DFT results

Rh6WSb in P4/mmm by r2SCAN meta-GGA => bare plasma frequency ωpl 3.57 eV, Fermi-surface rms average of vF 4.01 ×10⁵ m/s, resistivity–mean free path product (ρλ) 16.4 ×10⁻¹⁶ Ω m², lowest free-carrier plasma energy 3.09 eV, largest intraband plasma frequency 3.79 eV, ρλ product along the best axis 15.0 ×10⁻¹⁶ Ω m²
Al3CuPt2Zr3 in P-62m by r2SCAN meta-GGA => density of electronic states at εF 0.50 per eV per atom
Ba2CmF8 in C2/m by HSE06 hybrid DFT => calculated band gap 2.04 eV
Ir2RhCr in Ama2 by r2SCAN meta-GGA => volume per atom 13.6 Å³/atom
Zr2ZnIn3 in Cmmm by r2SCAN meta-GGA => electric field gradient Vzz at Zr 3.61 ×10²¹ V/m², zirconium electric field gradient (EFG) asymmetry parameter 0.74, abs(CQ) for Zr 15.4 MHz, highest-frequency Zr NQR line 4.25 MHz, electric field gradient Vzz at Zn 4.49 ×10²¹ V/m², zinc electric field gradient (EFG) asymmetry parameter 0.27
Sr6N3Cl2F in P-3m1 by r2SCAN meta-GGA => energy above the ground-state hull 3 meV atom⁻¹, E_coh 4.19 eV/atom, theoretical density 4.22 g/cm³
RhWTa2 in P4/mmm by r2SCAN meta-GGA => volume per atom 16.3 Å³/atom
SrAgCrF6 in P21/c by r²SCAN+U => VB effective density of states at 300 K 4.3e+20 per cm³, energy separation to the next valence band of the same spin 0.00 eV, absolute VBM↑–VBM↓ separation 0.21 eV